Crystal & System & Theory & Largest harmonic wavenumber [cm⁻¹] \\
\hline
[VO(SO4)(H2O)4](aq) & distorted octahedral, doublet, ligand bound by 1 sulfuryl O; ligand, in any protonation state: sulfate & B3LYP-D4/C-PCM with no outer waters & 3803 \\
aqueous-phase [V(C2H6O7P2)(H2O)4]+ & octahedral, triplet, ligand bound by 2 phosphoryl O, protonated at alcohol O and phosphoryl O ×2; ligand, in any protonation state: 1-hydroxyethane-1,1-diphosphonate & B3LYP-D4/C-PCM with no outer waters & 3809 \\